Computed values

formula; space group; case; measured; functional; remark; result
ZnF₂(110) (P4₂/mnm) contacted by Ag(100) (Fm3̄m); -; -; -; r2SCAN+rVV10 with HSE06 band edges; this method failed a lab check: a barrier's change between two metals on one substrate; "electron barrier height 0.909 eV; hole barrier height 5.24 eV"
Fe(110) (Im3̄m) on top of ScF₃(110) (Pm3̄m); -; -; -; r2SCAN+rVV10; -; "shortest nearest-neighbor distance across the interface 2.02 Å; interfacial dipole energy -1.14 eV"
MgWO₄(010) (P2/c) on top of Li₂S(111) (Fm3̄m); -; -; -; r2SCAN+rVV10; -; "work of separation per unit area 0.415 J/m²; shortest nearest-neighbor distance across the interface 2.01 Å; interfacial dipole energy 0.181 eV"
IrO₂(110) (P4₂/mnm) on top of ThP(100) (Fm3̄m); -; -; -; r2SCAN+rVV10; -; "work of separation per unit area 3.52 J/m²; shortest nearest-neighbor distance across the interface 2.24 Å; work function of IrO₂ minus that of ThP 3.30 eV"
TiN(100) (Fm3̄m) on top of Ge(100) (Fd3̄m); -; -; -; r2SCAN+rVV10; -; "shortest nearest-neighbor distance across the interface 2.65 Å; interfacial dipole energy -1.88 eV"
DyCl₃(001) (Cmcm)/CuBSe₂(110) (I4̄2d); -; -; -; r2SCAN+rVV10 with HSE06 band edges; 4f levels left out; "ΔEv (DyCl₃ relative to CuBSe₂) -3.07 eV; ΔEc (DyCl₃ relative to CuBSe₂) -0.631 eV"
KMgF₃(110) (Pm3̄m) on top of SrTiO₃(110) (Pm3̄m), coincidence cell 2; -; -; -; r2SCAN+rVV10; -; "work of separation per unit area 2.25 J/m²; shortest nearest-neighbor distance across the interface 2.01 Å; interfacial dipole energy 0.0537 eV"
Fm-3m Pt(111) on Pmn21 Cu3PSe4(010); -; -; -; r2SCAN+rVV10 with HSE06 band edges; this method failed a lab check: a barrier's change between two metals on one substrate; "electron barrier height 0.550 eV; hole barrier height 0.521 eV"
Pm-3m NiAl(110) on P21/c HfO2(10-1); -; -; -; r2SCAN+rVV10; -; "shortest nearest-neighbor distance across the interface 1.81 Å; interfacial dipole energy 1.14 eV"
Fm-3m HfC(100) on Fm-3m CaO(100); -; -; -; r2SCAN+rVV10; this method failed a lab check: work of separation; work of separation per unit area 2.38 J/m²
Mg₂Zn₃Si₂O₁₀; C222₁; -; -; r2SCAN; -; "theoretical density 3.63 g/cm³; E_hull (compound itself excluded from the hull) 144 meV per atom; cohesion energy 4.93 eV/atom"
a-Y₀.₆Si₀.₄O₁.₇ on a 4H-SiC substrate; -; -; -; r2SCAN; a learned potential made the glass; "dielectric layer mass density 4.06 g/cm³; optical dielectric constant of the insulator 3.13"
Al₂O₃(011̄2) (R3̄c)/Ga₂O₃(011̄2) (R3̄c), coincidence cell 2; -; -; "the interface of Al2O3 with Ga2O3: conduction band offset 3.16 eV (Al2O3's edge is the higher, sputtered Al2O3, type II, XPS and REELS gaps); the interface of Ga2O3 with Al2O3: valence band offset 0.48 eV (in size, film on (-201) Ga2O3, XPS)"; r2SCAN+rVV10 with HSE06 band edges; -; "ΔEv (Al₂O₃ relative to Ga₂O₃) -0.642 eV; ΔEc (Al₂O₃ relative to Ga₂O₃) 2.92 eV"
TaW₄ intermetallic; C2/m; -; -; r2SCAN; -; incompressibility 296 GPa
ScHfOsAl intermetallic; F4̄3m; -; -; r2SCAN; -; formation energy -0.5 eV/atom
Fm-3m LiF(100) on Pbam Bi2Al4O9(001); -; -; -; r2SCAN+rVV10; -; "work of separation per unit area 0.243 J/m²; shortest nearest-neighbor distance across the interface 2.07 Å; interfacial dipole energy 0.204 eV"
Pd7In3; C2/m; -; -; r2SCAN; -; formation energy -0.5 eV/atom
PdHf₃O₈ (palladium hafnium oxide); P1; -; -; HSE06; -; calculated Eg^dir 2.91 eV
LiCl(100) (Fm3̄m) contacted by Nb₃Ge(100) (Pm3̄n); -; -; -; r2SCAN+rVV10 with HSE06 band edges; this method failed a lab check: a barrier's change between two metals on one substrate; "electron barrier height 2.78 eV; hole barrier height 5.11 eV"
I4/mmm MoSi2(110) on Pmn21 Ag3PSe4(010); -; -; -; r2SCAN+rVV10 with HSE06 band edges; this method failed a lab check: a barrier's change between two metals on one substrate; "electron barrier height 0.490 eV; hole barrier height 0.838 eV"
Ca on an a-SiO₂ substrate; -; -; -; r2SCAN with HSE06 band edges; "a learned potential made the glass; doubtful"; hole barrier height 6.21 eV
MgAl2Te2O10; P42/mnm; -; -; HSE06; -; calculated band-gap energy 3.3 eV
Fm-3m Ca(100) on Pm-3m ScAl3(100), fit 2; -; -; -; r2SCAN+rVV10; -; "work of separation per unit area 1.62 J/m²; shortest nearest-neighbor distance across the interface 2.97 Å; work function of Ca minus that of ScAl₃ -1.61 eV"
P63mc BeO(11-20) on P3221 SiO2(10-11), fit 2; -; -; -; r2SCAN+rVV10; -; shortest nearest-neighbor distance across the interface 1.50 Å
GaAs0.5625Sb0.4375/In0.5625Al0.3125Ga0.125As on InP(001); -; -; -; HSE06+SOC; -; "ΔEc (In₀.₅₆₂₅Al₀.₃₁₂₅Ga₀.₁₂₅As relative to GaAs₀.₅₆₂₅Sb₀.₄₃₇₅) -0.134 eV; ΔEv (GaAs₀.₅₆₂₅Sb₀.₄₃₇₅ relative to In₀.₅₆₂₅Al₀.₃₁₂₅Ga₀.₁₂₅As) 0.512 eV; calculated Eg(GaAs₀.₅₆₂₅Sb₀.₄₃₇₅) 0.690 eV; calculated Eg(In₀.₅₆₂₅Al₀.₃₁₂₅Ga₀.₁₂₅As) 1.07 eV"
C(111) (Fd3̄m) on top of Rb₂CaH₄(001) (I4/mmm); -; -; -; r2SCAN+rVV10; -; shortest nearest-neighbor distance across the interface 1.10 Å
Ni₂B(211) (I4/mcm) on top of ZnS(110) (F4̄3m); -; -; -; r2SCAN+rVV10; this method failed a lab check: work of separation; work of separation per unit area 1.57 J/m²
Si₃Ge(112) (P4̄m2) [diamond structure (110)] contacted by LuPd(110) (Pm3̄m); -; -; -; r2SCAN+rVV10 with HSE06 band edges; this method failed a lab check: a barrier's change between two metals on one substrate; "electron barrier height 0.443 eV; hole barrier height 0.382 eV"
TlCl(110) (Pm3̄m)/Bi₂Al₄O₉(001) (Pbam); -; -; -; r2SCAN+rVV10 with HSE06 band edges; -; "ΔEv (TlCl relative to Bi₂Al₄O₉) 0.729 eV; ΔEc (TlCl relative to Bi₂Al₄O₉) -0.865 eV"
PdAs₂(110) (Pa3̄) on top of In₂O₃(110) (Ia3̄); -; -; -; r2SCAN+rVV10; this method failed a lab check: work of separation; work of separation per unit area 1.02 J/m²
HgTh₆Te₅ (mercury thorium telluride); P4/mmm; partner: MgO(001), face: (0 0 1); -; r2SCAN+rVV10; -; "work of adhesion to the MgO(001) surface from r2SCAN with the rVV10 van der Waals correction 0.25 J/m²; wetting ratio with the (001) surface of MgO calculated using r2SCAN with rVV10 nonlocal correlation 0.12"
Fm-3m Xe(100) on Fm-3m CsF(100); -; -; -; r2SCAN+rVV10 with HSE06 band edges; -; "ΔEv (Xe relative to CsF) -0.996 eV; ΔEc (Xe relative to CsF) -1.37 eV"